Calculated properties

compound & space group & method & result \\
\hline
Ag$_{2}$Au$_{8}$Zn & C2/m & r2SCAN & mean Ag Bader volume 15.5 Å^3; mean Au Bader volume 18.3 Å^3; mean Zn Bader volume 11.5 Å^3 \\
C$_{12}$H$_{11}$N$_{3}$O$_{3}$ & P$\bar{1}$ & r²SCAN + SOC & hole-band spin splitting 0.00 meV; k-linear spin-splitting coefficient of the valence band 0.00 eV Å; SOC-induced conduction-band spin splitting 0.00 meV; spin-splitting parameter α of the conduction band 0.00 eV Å \\